DFT results

r2SCAN+rVV10 predicts that antipolar Hf0.5Zr0.5O2 (orthorhombic, Pbca, No. 61) with cation-site occupancies of 3.12% La and 3.12% Al and a compensating O-site vacancy fraction of 1.56% (cell and ions relaxed to zero stress, single Hf15Zr15LaAlO63 SQS cell) has a mean net Bader charge of La of 2.13 e, a mean net Bader charge of Hf of 2.72 e, a mean net Bader charge of Zr of 2.69 e, a mean net Bader charge of Al of 2.59 e and a mean net Bader charge of O of -1.36 e. r2SCAN+rVV10 gives P42/nmc Hf0.5Zr0.5O2 containing 3.12 cation% La, 3.12 cation% Y and compensating vacancies on 1.56% of O sites (cell and ions relaxed to zero stress, single Hf15Zr15LaYO63 SQS cell) (remark: the tetragonal cell is distorted, and is tetragonal only on average) a mean net Bader charge of La of 2.15 e, a mean net Bader charge of Hf of 2.73 e, a mean net Bader charge of Zr of 2.69 e, a mean net Bader charge of Y of 2.26 e and a mean net Bader charge of O of -1.36 e.